Computed values

crystalline AlAs (F-43m) containing 6.25 Cd_Al impurities per hundred Al sites (1.4×10²¹ cm⁻³), periodic dopants in charge state q = 0, undoped lattice parameters from r2SCAN, w/o SOC by TASK on r2SCAN geometries (remark: the same calculation in HSE06 missed its lab check) => conductivity effective mass of the undoped host with the same number of holes in the rigid-band model 0.575 m₀, unscreened plasma frequency ħω_p (rigid-band model of the undoped host, same hole density) 1.81 eV
cubic BN (F-43m) doped with Sn on 6.25% of the B sites (5.3×10²¹ cm⁻³), periodic dopants in charge state q = 0, undoped lattice parameters from r2SCAN, w/o SOC by HSE06 on r2SCAN geometries (remark: this method missed its lab check) => optical effective mass of the undoped host in the rigid-band approximation at the same electron concentration 0.468 m₀, bare plasma frequency ω_p of the pristine host under rigid-band n-type doping to the same carrier density 3.96 eV
F-43m AlSb host with silicon incorporated at 1.56% of the antimony lattice positions (2.7×10²⁰ cm⁻³), periodic doping, neutral charge state, lattice vectors held at pristine r2SCAN+rVV10 values, SOC off by DFT-r2SCAN (remark: the same calculation in HSE06 missed its lab check) => conductivity effective mass of the undoped host with the same number of holes in the rigid-band model 0.400 m₀, unscreened plasma frequency ħω_p (rigid-band model of the undoped host, same hole density) 0.960 eV
AlAs (F-43m) with Be on 6.25% of the Al sites (1.4×10²¹ cm⁻³), periodic array of neutral dopants, at the undoped r2SCAN lattice, no spin-orbit coupling by TASK on r2SCAN geometries (remark: the same calculation in HSE06 missed its lab check) => conductivity effective mass of the undoped host with the same number of holes in the rigid-band model 0.575 m₀, unscreened plasma frequency ħω_p (rigid-band model of the undoped host, same hole density) 1.81 eV
BP (F-43m) with Si on 6.25% of the B sites (2.7×10²¹ cm⁻³), periodic array of neutral dopants, at the undoped r2SCAN lattice, no spin-orbit coupling by HSE06 on r2SCAN geometries (remark: this method missed its lab check) => optical effective mass of the undoped host in the rigid-band approximation at the same electron concentration 0.433 m₀, bare plasma frequency ω_p of the pristine host under rigid-band n-type doping to the same carrier density 2.92 eV
P-doped Si3Ge (P-4m2, 1.04% of Si sites substituted, 3.8×10²⁰ cm⁻³), ordered alloy, periodic array of neutral dopants, site next to 4 Si, undoped r2SCAN lattice, site symmetry -42m, no SOC by LAK on r2SCAN geometries (remark: the same calculation in HSE06 missed its lab check; another form is close in energy, and other methods may prefer it; the sampled k-points may miss some valleys) => optical mass of the pristine host at the same free-electron density with compensating jellium 0.440 m₀, Drude plasma frequency of the pristine host with the same electron concentration and a uniform compensating background 1.09 eV
I-doped 2H-MoS2 (P63/mmc, 6.25% of S sites substituted, 2.3×10²¹ cm⁻³), bulk layered material, ordered neutral dopants, lattice constants fixed at pristine r2SCAN+rVV10 values, SOC neglected by LAK on r2SCAN+rVV10 geometries (remark: the same calculation in HSE06 missed its lab check) => optical effective mass of the undoped host in the rigid-band approximation at the same electron concentration 0.841 m₀, bare plasma frequency ω_p of the pristine host under rigid-band n-type doping to the same carrier density 1.94 eV
Si-doped InAlP2 (P-4m2, 3.12% of In sites substituted, 3.4×10²⁰ cm⁻³), ordered alloy supercell, periodic charge-neutral doping, pristine r2SCAN lattice constants, SOC not included by DFT-r2SCAN (remark: the same calculation in HSE06 missed its lab check) => optical effective mass of the undoped host in the rigid-band approximation at the same electron concentration 0.428 m₀, bare plasma frequency ω_p of the pristine host under rigid-band n-type doping to the same carrier density 1.05 eV